Simulation summary

amorphous Na2Si2O5, reaction Na-O + H2 → Na-H + H-O of one molecule with one Na-O bond, at one 2.34 Å bond picked for a low transition state and for a low product, with the attacked Na bonded to 4 O, and the leaving O to 1 Si and 3 Na at angles of 101°, 104° and 135° to the bond, with the molecule beside it, before it reacts
functional: r²SCAN+rVV10
remark: a learned potential made the glass
net charge on the attacked Na by Bader partitioning: 0.89 e
net Bader charge on the departing O: -1.63 e
QTAIM charge of the molecule's attacking H atom: -0.03 e
Bader charge of the transferred hydrogen: 0.01 e